crystal; symmetry; theory; remark; result
Al3 Mo1 Rh1 Ru3; #38; r²SCAN; doubtful; "electron-phonon coupling constant λ 0.104; electron MFP at 300 K 19.54 nm"
Cs2Au2HfSe3S; P1; PBEsol; -; formation energy from the elements -0.9 eV/atom